When a free-standing 0.38 nm thick (110) film of CoSi2 [Fm-3m] (2 atomic layers) is calculated with RPBE on rescaled r2SCAN geometries, the density of states at the Fermi level is 0.603 states/(eV atom).

We ran DFT (PBEsol) on amorphous Mo30Si45O25 (melt-quenched) (remark: its elements have begun to separate, so it may depend on the cell's size; a learned potential made the glass) and found that its density is 5.28 g/cm³.

We ran r2SCAN+rVV10 on Hf0.5Zr0.5O2 in the tetragonal P42/nmc structure with Mg replacing 9.38% of the cations, charge-balanced by vacancies on 4.69% of the O sites (cell and ions relaxed to zero stress, single Zr15Hf14Mg3O61 SQS cell) (remark: this method missed its lab check) and found that its mean static permittivity (at fixed strain) is 32.0, its lowest principal static permittivity (at fixed strain) is 20.2, its middle principal static permittivity (at fixed strain) is 36.2 and its highest principal static permittivity (at fixed strain) is 39.5.

We ran HSE06 on r2SCAN geometries on a Ga atom (bonded to 5 O at 1.87 to 2.05 Å) in low-density non-crystalline InGaZnO4 (mass density 5.24 g/cm³) (melt-quench model no. 6, without defects) (remark: such values missed their lab check; a learned potential made the glass) and found that its quadrupole coupling C_Q of ⁷¹Ga is -8.6 MHz.